Simulation summary

At the HSE06+D3(BJ) level, a substitutional bismuth impurity at the tellurium site (Bi_Te) (site 1 of 2) in hexagonal TiTe₂ in P6₃mc (1 in 16) shows a density of states within about 0.4 eV of the Fermi level of 0.313 states/eV per atom.

According to MS-B86bl, tetragonal In₂Mg₆Sr in P4/mmm has a formation energy of -0.16 eV per atom.

According to r²SCAN, monoclinic Ti₆C₅F in C2/m has a density of states within about 0.4 eV of the Fermi level of 0.309 states/eV per atom.

According to PBEsol, a neutral missing hafnium atom (v_Hf) (site 3 of 6) in rhombohedral ZrHf₆CN₆ in R3m (42-atom cell, from the pure elements) has a formation energy of 2.81 eV.